DFT results

Crystal & Case & Functional & Remark & Electron Schottky barrier shift (positive if the effective work function rises) [eV] \\
\hline
F on N's site in a stack of amorphous HfO2 between TiN(001) electrodes & in the electrode's outer plane at interface 1, at a site bonded to 5 Ti, 8.6×10¹³ per cm² & r²SCAN & one site in one model; only its sign was checked against measurements & -0.06 \\
H on O's site in a stack of amorphous Ta2O5 between TiN(001) electrodes with 5.2 more O per nm² & 2.3 Å from the electrode's outer plane at interface 1, at a site bonded to 1 Ta + 1 Ti, 8.6×10¹³ per cm² & r²SCAN & one site in one model; the defect moves or rebonds away from this site; includes a wider rearrangement of the stack; only its sign was checked against measurements & -0.14 \\
an O vacancy in a stack of monoclinic HfO2(001) between Ti3AlC(001) electrodes & 4.1 Å from the electrode's outer plane at interface 1, in the monoclinic HfO2, at a site bonded to 4 Hf, 7.5×10¹³ per cm² & LAK & one site in one model; only its sign was checked against measurements & 0.01 \\
Cl on O's site in a stack of amorphous ZrO2 between TiN(001) electrodes with 5.2 more O per nm² & 2.1 Å from the electrode's outer plane at interface 1, at a site bonded to 1 Ti + 2 Zr, 8.6×10¹³ per cm² & LAK & one site in one model; includes a wider rearrangement of the stack; another form of the defect shifts it differently; only its sign was checked against measurements & -0.34 \\
Si-for-Ru substitution in a stack of amorphous Al$_{2}$O$_{3}$ between Ru(0001) electrodes & in the interfacial atomic layer of the electrode at interface 1, 1 O and 9 Ru nearest neighbours, areal density 10.5×10¹³ cm⁻² & HSE & one site in one model; run without spin; only its sign was checked against measurements & -0.12 \\